Simulation summary

According to HSE06-D3(BJ)//r2SCAN+rVV10 with a ωB97M-V cluster correction, the etch step (*NH)SiF(CH3)2 + HCl(g) → *NH2 + SiClF(CH3)2(g) (HCl breaking the last Si-N back bond) on SiO₂(101) surface in the α-cristobalite phase with a silanol number of 4.9 OH/nm² (single silanols) (A_cell = 1.63 nm²) (remark: r2SCAN+rVV10 missed its lab check on barriers; a higher saddle may lie on the way; the saddle covers only a later part of the step; the saddle covers only part of the step) has a reverse barrier height measured from the adsorbed product state of 0.67 eV.